Formula, Symmetry, Case, expt., Functional, Remark, Result
Ni6ZrGe6, P-31m, "neutral germanium monovacancy (site 2 of 3), calculated in a cell of 39 atoms", -, PBEsol+DMFT, -, largest long-lived d-shell local moment in the paramagnetic state 0.075 μB; largest instantaneous d-electron local moment 0.991 μB
ZnCdMgS3, Cm, "neutral hydrogen interstitial defect, calculated in a cell of 36 atoms", -, r²SCAN, -, maximum displacement of a host atom from its unrelaxed position 0.641 Å
HgCd2Se2Te, Cm, -, -, r2SCAN+D3(BJ)-ATM, -, effective mass of electrons 0.05 m₀
CuNi2Ti, P4/mmm, "platinum incorporated on the nickel sublattice, doped with 12.5% platinum", -, r2SCAN+SOC, -, density of electronic states g(E) within roughly 0.4 eV on either side of the Fermi level 0.473 states/eV per atom
M-NbGdO4, -, "europium incorporated on the gadolinium sublattice, 1-in-4 replacement", -, r2SCAN0, -, theoretical gap between the highest occupied and lowest unoccupied levels 4.965 eV; total magnetic moment per cell 27 μB; maximum local spin moment 6.960 μB
SrIn2N2, P63/mmc, "(11-20) surface, 3.5 Å film", -, BEEF-vdW, -, VBM depth below vacuum 3.2 eV
In5P2Sb3, Immm, "(010) slab, 8.7 Å thick layer", -, HSE, -, work function 4.7 eV
AgCl, R3m, "(11-20) slab, 4.2 Å thick layer", bulk AgCl (Fm-3m): smallest direct gap 5.15 eV, HISS, -, theoretical minimum direct energy gap 4.099 eV
In3AlAs4, R-3m, "neutral As vacancy (next to 3 Al and 3 In), 32-atom cell", -, HSEsol, doubtful, density of electronic states g(E) within roughly 0.4 eV on either side of the Fermi level 0.315 states/eV per atom
Ag3Ga2, R-3, "(0001) surface, 10.7 Å film", -, r²SCAN, -, theoretical bandgap 0.0 eV
AlAg2NaF6, R-3, -, -, GGA-PBEsol, -, theoretical largest gap near EF 2.195 eV; theoretical gap between the highest occupied and lowest unoccupied levels 2.195 eV
Mg2Zn3Se4Te, R3m, -, -, GGA-PBEsol, -, volume per atom 25 Å^3/atom